crystal; space group; case; theory; remark; result
amorphous In-Ga-Zn oxide (In:Ga:Zn = 5:1:6); -; "In atom (bonded to 5 O; 3.73 Å from the defect) at an O vacancy holding one H (charge +1; as H on metal; the missing O was bonded to 2 In and 2 Zn; nearest metals Zn at 1.7 Å, In at 2.0 Å, In at 2.6 Å, Zn at 2.8 Å and Zn at 3.0 Å)"; HSE06 on r²SCAN geometries; "such values missed their lab check, which had only other elements; a learned potential made the glass"; ¹¹⁵In C_Q 88 MHz
Ge-substituted 2H-WS2 (P63/mmc, 2.08% of S replaced, N_Ge = 7.7×10²⁰ cm⁻³); -; bulk layered crystal, periodic array of neutral dopants, at the undoped r2SCAN+rVV10 lattice, site symmetry 3m; r²SCAN+rVV10; "not checked against measurements; another form is close in energy, and other methods may prefer it"; "interatomic distance from Ge averaged over its first nearest neighbors (1NN) 2.749 Å; Ge off-center displacement 0.46 Å; M_tot per dopant 1.93 μB; mean nearest-neighbour distance at the substitution site in the pristine host 2.409 Å; mean Δa/a0 (free cell) 0.112 %; stress-free strain along c 0.525 %"
amorphous InGaZnO_x (In/Ga/Zn molar ratio 2/1/2); -; "O atom (bonded to 2 In and 1 Zn; 3.06 Å from the defect) at an O vacancy holding two H (charge +2; as one H on metal and a hydroxyl; the missing O was bonded to 3 In and 1 Zn; nearest metals Zn at 1.9 Å, In at 2.1 Å, In at 2.2 Å, Ga at 3.7 Å and In at 3.8 Å)"; HSE06 on r²SCAN geometries; "such values missed their lab check; a learned potential made the glass"; ¹⁷O quadrupole coupling constant (C_Q) 4.19 MHz
Ti-substituted ZrO2 (monoclinic, P21/c) with a Ti cation fraction of 12.5%; -; clamped to the polar phase's (111) plane at -2% biaxial strain, in its own lowest orientation, one quasi-random Zr28Ti4O64 cell; HSE06 on r²SCAN+rVV10 geometries; "not checked against measurements; the monoclinic phase is strongly distorted"; "offset of the highest occupied level from that of the polar Pca2_1 film, aligned at the anions -0.17 eV; ΔE_CBM vs polar Pca21 film (anion alignment) 0.04 eV"
reaction Ni(CH3C(O)CHC(CH2)O)(acac)* → Ni(acac)* + CH3C(O)CHC(CH2)O* on Al-terminated Ni2Al3(10-11); -; acac: acetylacetonate; RPBE//rev-vdW-DF2; this method puts whole depositions too far uphill; surface reaction energy ΔE, each adsorbate in its own cell -1.61 eV
O vacancy near the monoclinic-HfO2(001)/amorphous-SiO2 interface; -; 0.8 Å into the monoclinic HfO2 from interface 2, at a site bonded to 2 Hf, Fermi level at the VBM of monoclinic HfO2, against O2 molecules; DFT-HSE06; "one site in one model; a lower state of another sort isn't counted; not checked against measurements"; E_form(q = +2) -1.45 eV
the reaction SiH2Cl2* → SiH2Cl* + Cl* on Si-terminated PtSi(011) (axes b < a < c) precovered with 4.4 PF3 per nm²; -; 1.58 nm² cell; harmonic transition-state theory on RPBE//rev-vdW-DF2; "the layer has a lower arrangement that the search missed; the surface itself rearranges; the layer rearranges into a higher form than its reference, and a lower one may exist; the search may have missed a lower arrangement of the layer"; "log10(k1/s⁻¹), forward step, T = 200 °C -5.6; log10(k1/s⁻¹), forward step, T = 300 °C -2.6; log10(k1/s⁻¹), forward step, T = 400 °C -0.5; base-10 logarithm of the reaction probability per incident gas molecule at 300 °C, if not blocked by the layer -19.5"
wurtzite gallium(III) nitride; P63mc; P(N)–Be(Ga), charge 0, Cs symmetry, local vibrational mode: the 6th highest of 6, mostly of atoms other than the defect's Be, in a phonon gap; DFT-r2SCAN; its lab check passed, but had no case like this; harmonic frequency ω 366 1/cm
a shorted capacitor of wurtzite AlN (0001) between Pt(111) electrodes; -; 8 cation planes thick, fcc Pt strained to fit the film, abrupt single-domain model, with 1/3 N added for each outermost cation at its top interface, at the bottom electrode; RPBE on r²SCAN+rVV10 geometries; "the same calculation in r2SCAN+rVV10 missed its lab check; an electrode reconstructed; includes any change in the interface's bonding"; change in electron barrier height on polarisation reversal (pointing away from the electrode minus towards it) -0.03 eV
bare Pt(111) surface; -; ordered monolayer of the phosphonic acid C18H39O3P (R-PO(OH)2 → RPO3H* + ½ H2, R = octadecyl), 5 molecules per nm², 1 per cell; rev-vdW-DF2; includes a rearrangement of the surface; "no. of gauche bonds in tails 0 per cell; mean number of surface anchoring bonds 2 per molecule; mean O_ads–Pt_surf bond length 2.17 Å"
prereactive complex of the gas-phase abstraction Al(N(CH3)2)3 + NH2 → Al(CH3NCH2)(N(CH3)2)2 + NH3; -; doublet; ωB97X-D3(BJ); -; "ΔS(298 K, 1 bar) relative to separated reactants -133.5 J/(mol K); length of the additional Al-N bond between the two reactants 1.80 Å; Al-N Mayer bond order (extra bond between the reactants) 1.11; q_Hirshfeld (first reactant fragment) 0.25 e; spin density summed over the first reactant's atoms 1.00"
dissociation of adsorbed Ir(CH2CHCH2) into adsorbed Ir(CH2CHCH) and adsorbed H on the Si-terminated (011) surface of IrSi (b < a < c setting) precovered with 15.3 Si per nm²; -; 1.57 nm² cell; harmonic transition-state theory on RPBE//rev-vdW-DF2; "the surface itself rearranges; an adsorbed state may be short-lived; the layer is metastable"; "log10(k1/s⁻¹), forward step, T = 200 °C -11.4; log10(k1/s⁻¹), forward step, T = 300 °C -7.1; log10(k1/s⁻¹), forward step, T = 400 °C -4.1"
Mn diffusion along the Σ7 (21-30)[0001] symmetric tilt grain boundary in hcp Ru; -; -; DFT-PBEsol; the same calculation in r2SCAN missed its lab check; segregation energy relative to the most stable site in bulk Ru (negative = favourable) -0.16 eV
Au at the Σ3 (112)[1-10] symmetric tilt grain boundary in bcc Mo; -; one solute atom per 0.73 nm²; DFT-r2SCAN; only its sign was checked against measurements; "change in ideal work of separation per segregant atom, Rice-Wang thermodynamic model, segregant remaining at its as-fractured site (negative if embrittling) -1.32 eV; ΔW_sep per unit area, no solute redistribution after cleavage -0.29 J/m²"
dissociation of Ir(acac)(CO)2* into Ir(CO)2* and acac* on Ir(211) holding 7.7 O adatoms per nm²; -; 1.82 nm² cell, acac: acetylacetonate; harmonic transition-state theory on optB88-vdW//rev-vdW-DF2; "the same calculation in rev-vdW-DF2 missed its lab check on clean surfaces' barriers; an adsorbed state may be short-lived; it may split as it lands; may be too fast, as any rise to the separated fragments isn't counted"; "log10(k1/s⁻¹), forward step, T = 200 °C 6.1; log10(k1/s⁻¹), forward step, T = 300 °C 7.5; log10(k1/s⁻¹), forward step, T = 400 °C 8.4"
polar orthorhombic (Pca21) HfO2 with Ce on 12.5% of the cation sites; -; clamped to the polar phase's (111) plane at +2% biaxial strain, in its own lowest orientation, one quasi-random Hf28Ce4O64 cell; DFT (LDA); not checked against measurements; energy relative to the polar o-phase (Pca2_1) film 0.0 meV per formula unit